First-principles data

compound  case  theory  remark  result
gas-phase reaction Pt(CH2CHCH2)2 → Pt + CH2CHCH2CH2CHCH2  -  r²SCAN+rVV10//PBE0-D3(BJ)  not checked against measurements; spin-orbit coupling is treated only roughly; a ground state's spin is unsure  molar enthalpy of reaction at 298 K 409.5 kJ mol⁻¹
unsupported 6-cation-layer (001) slab cleaved from ferroelectric o-ZrO2 (Pca21)  1×2 slab, polar c axis, OH⁻ and H⁺ adsorbed on the positive and negative faces respectively, 3 of each per 53 Å² cell  one-shot HSE06 on r²SCAN+rVV10 orbitals and geometries  not checked against measurements; sensitive to the arrangement of H; the k-mesh can miss a band edge  bulk-referenced electron affinity (positive polarization face) 2.38 eV; electron affinity from the bulk CBM at the negative polar surface 1.87 eV
Cu_Co in FM Co(0001) (site depth 4.0 Å)  -  rev-vdW-DF2  this method missed its lab check on pure metals  formation energy of substitutional Cu on the Co site, referenced to solid Cu and ferromagnetic solid Co 0.44 eV
amorphous indium-zinc oxide (1:3 In:Zn)  O atom (bonded to 3 In and 1 Zn; 3.68 Å from the defect) at an O vacancy (charge +2; the missing O was bonded to 1 In and 3 Zn; nearest metals Zn at 2.0 Å, Zn at 2.3 Å, In at 2.6 Å, Zn at 2.7 Å and Zn at 3.3 Å)  r²SCAN  such values missed their lab check; a learned potential made the glass  C_Q(¹⁷O) 3.58 MHz; quadrupole asymmetry parameter η 0.65